monoclinic HfO2 [P21/c], Cu on Hf's site, charge +1, spin 1, about C1 symmetry, nucleus: Hf with 7 O at 2.06 to 2.17 Å, 4.44 Å from the atom with the most spin by HSE06 (remark: hardly checked against measurements for such a metal; a lower, rearranged state exists; the ground state is unsure; the isotropic part lacks core polarization) => hafnium-177 hyperfine interaction tensor eigenvalue closest to zero -11.2 MHz, intermediate-magnitude principal value of the ¹⁷⁷Hf hyperfine tensor -12.2 MHz, principal component of A(¹⁷⁷Hf) with the largest absolute value -12.3 MHz
amorphous InGaZnO4, Zn atom (bonded to 5 O at 1.94 to 2.16 Å), non-defective cell, melt-quench realization 2 by LAK on r²SCAN geometries (remark: such values missed their lab check; a learned potential made the glass) => C_Q(⁶⁷Zn) -20.3 MHz
zincblende Si0.5Ge0.5 [F-43m], silicon-site vacancy (V_{Si}), ordered phase of the alloy, minimum-energy defect configuration at each q by HSE06 (remark: the spin is unsure; not checked against measurements) => (0/+) CTL above the VBM 0.13 eV, shift per unit pressure of the (+1/0) defect level measured from the valence band edge, E_T − E_V -71 meV/GPa, pressure coefficient of the depth of the (+1/0) charge transition level below the conduction band edge 53 meV/GPa
a-SiO2 (4.1 OH/nm²), tricarbonyl(cycloheptatriene)molybdenum adsorbed on a full inhibitor layer of butylphosphonic acid (bound by BuPO3H2 + OH* → PC4H10O3* + H2O; 3.4 per nm²), less one molecule per cell,, simulation cell cross-section 1.45 nm² by transition-state theory on r²SCAN+rVV10 (remark: not checked against measurements; one patch of a glass that a learned potential made; the slab has a lower form; with estimated vibrations) => E_a(molecular desorption, 250 °C) in the Arrhenius rate law 0.53 eV, log10 of the prefactor of molecular desorption in s⁻¹ at 250 °C 17.9, log10[k_des,mol (s⁻¹)] at 150 °C 11.6, log10[k_des,mol (s⁻¹)] at 250 °C 12.9
amorphous HfO2 on amorphous InGaZn4O7, model's 5 In atoms bonded to six O in the amorphous InGaZn4O7 in a stack by PBEsol on HSE06 geometries (remark: atoms' shifts narrowly missed their lab check; one small model of the interface) => avg. initial-state In 3d CLS vs. mean BE in the a-InGaZn4O7 interior -0.05 eV, minimum initial-state In 3d core-level shift relative to the mean line inside the amorphous InGaZn4O7 -0.40 eV, highest initial-state In 3d binding energy shift with respect to the average inside the a-InGaZn4O7 0.23 eV
2H-WS2, nitrogen interstitial (N_{i}) by G0W0@r²SCAN + r²SCAN+rVV10 relaxation energies (remark: a lower state may be missing; not converged with the cell's size; not checked against measurements) => (−/0) CTL above the VBM 0.75 eV
the reaction CH3NCH2* + O* → CH3NCH* + OH* on Mo(111) by r²SCAN+rVV10//rev-vdW-DF2 (remark: not checked against measurements) => reaction energy E_rxn, non-interacting separate adsorbates 0.44 eV
non-crystalline In–Ga–Zn oxide with [In]:[Ga]:[Zn] = 3:1:2, O atom (bonded to 3 In and 1 Ga at 1.88 to 2.28 Å), non-defective cell, melt-quench realization 1 by r2SCAN (remark: such values missed their lab check; a learned potential made the glass) => oxygen-17 quadrupolar coupling C_Q -2.95 MHz, quadrupolar asymmetry 0.88
clean (0001) surface of ruthenium, Ru atom (in C8H10ORu; bonded to 7 C, and to 3 Ru of the surface) of reacted RuCpEt(CO)2 (split into C8H10ORu (on Ru) and CO (on Ru)), surface coverage 0.99 nm⁻² by r²SCAN on r²SCAN+rVV10 geometries (remark: other products may be lower) => Ru Bader charge (ground state) 0.55 e, Bader charge of Ru with the core hole (hole charge included) 0.18 e, Bader electrons gained by the adsorbate upon core-hole creation (overestimates the charge transfer) 1.04
Si(100)-(2×1):H with H–Si–Si–H dimers, surface Si atom (bonded to 3 Si, and to Hf of the adsorbate; 0.1 Å above the adsorbate-free surface's top heavy atom) beside the adsorbed product of the step Si-H* + HfI4 → Si-HfI3* + HI, surface coverage 0.85 nm⁻² by HSE06 ΔSCF on r²SCAN+rVV10 geometries (remark: its lab check passed, but had no case like this; the product may have lower forms) => binding energy E_b of the silicon 2p3/2 level with respect to the vacuum level of the surface without adsorbates (calibrated to one measured line) 103.72 eV, Si 2p3/2 binding energy shift relative to the substrate peak -0.20 eV
TiSi2 [Fddd], C54 structure, axes b < a < c, in shear on (011) along [01-1], other stresses relaxed by r2SCAN => strain perpendicular to the slip plane at a shear strain of 1.4% 0.0 %, strain perpendicular to the slip plane at a shear strain of 3.5% 0.0 %, strain perpendicular to the slip plane at a shear strain of 7% 0.2 %, strain perpendicular to the slip plane at a shear strain of 10.5% 0.6 %, strain perpendicular to the slip plane at a shear strain of 14% 1.2 %, strain perpendicular to the slip plane at a shear strain of 17.5% 2.0 %
Sr,Mo-codoped polar orthorhombic ZrO2 (Pca2₁) with 6.25% Sr and 6.25% Mo on the cation sites, zero external stress, random alloy modelled by one Zr28Sr2Mo2O64 SQS by LDA (remark: functionals disagree widely) => direction-averaged clamped-strain static permittivity 28.7, static dielectric tensor component ε_11 at fixed strain, with 1 along the long axis a 23.3, strain-clamped static dielectric constant ε_bb 30.9, static dielectric constant along the polar c axis at fixed strain 32.1